Computed values

r2SCAN run on HgTa₃ (Pm-3n, #223) finished: computed band gap = 0.00 eV
r2SCAN+rVV10 run on WSi₂ (Pnma, #62), -1.6% (001) biaxial strain finished: density of states within about 0.4 eV of the Fermi energy = 0.094 states/eV per atom